- amorphous Ga-Zn oxide (Ga:Zn = 1:1), Ga atom (neighbours O at 1.83, 1.83, 1.84 and 1.87 Å; nearest metal Zn at 3.10 Å; 2.27 Å from the defect) at interstitial H (charge +1; as a hydroxyl; nearest metals Ga at 2.3 Å, Zn at 2.3 Å, Ga at 2.4 Å, Ga at 2.6 Å and Zn at 2.8 Å): DFT (r2SCAN) (remark: not checked against measurements; a learned potential made the glass; without the cell's charged background, about 0.2 eV higher per unit of positive charge; with the core hole its sign may differ) initial-state Ga 1s binding-energy shift (relative to its element's mean in the defect-free film) 0.44 eV, initial-state Ga 1s binding-energy shift (relative to the same atom without the defect) 0.51 eV
- an O vacancy holding two H in amorphous In-Zn oxide (In:Zn = 1:5), Fermi level at the conduction band minimum, against ½O2 and ½H2: DFT (r2SCAN) (remark: a learned potential made the glass; not checked against measurements) standard deviation over sites of the formation energy (charge +2) 0.41 eV, standard deviation over sites of the formation energy (charge 0) 0.37 eV